Simulation summary

Task: estimate the r²SCAN+rVV10//rev-vdW-DF2 result for CH2 adsorbed on Si/Ti-terminated Ti5Si3(0001) (remark: the same calculation in rev-vdW-DF2 missed its lab check; run without spin, with rev-vdW-DF2's change with spin added; the program warned about an electronic state).
Answer: formation energy (reference species: CH4(g), H2(g)) -0.01 eV